formula & case & theory & average bond length for the stretching mode [Å] \\
\hline
α-cristobalite SiO2(101) with 4.9 single silanols per nm² & band of the Si-O stretch of OH bonded to Si (mixed with the motion of the slab's own bonds; the higher in wavenumber of 2 such; one mode per cell) at the reacting site before the step O-HfCl3* + H2O → O-HfCl2(OH)* + HCl (earlier: HfCl4 binds at O-H and loses Cl as HCl), 1.6 nm² cell & rev-vdW-DF2 & 1.625 \\